PBEsol on HSE06 geometries gives a Ga–Se defect pair (Ga(Si)–Se(Si)) in diamond cubic Si (space group Fd-3m) (charge 0, spin 1/2, about C3v symmetry, nucleus: Si with 4 Si at 2.35 to 2.36 Å, 3.72 Å from the atom with the most spin, mean of 6 alike) (remark: probably depends on the cell's size; the isotropic part lacks core polarization) a ²⁹Si Fermi contact term of -13.1 MHz and a ²⁹Si anisotropic hyperfine parameter b (with A∥ = a + 2b) of -0.62 MHz.
HSE gives a vanadium dopant on a Si site in 4H-SiC (4H polytype, charge 0, spin 1/2, on the quasi-cubic site of Si, about Cs symmetry, nucleus: Si with 4 C at 1.87 to 1.90 Å, 3.07 Å from the atom with the most spin, mean of 2 alike) (remark: the isotropic part lacks core polarization) a ²⁹Si Fermi contact term of -26.2 MHz and a ²⁹Si anisotropic hyperfine parameter b (with A∥ = a + 2b) of -1.64 MHz.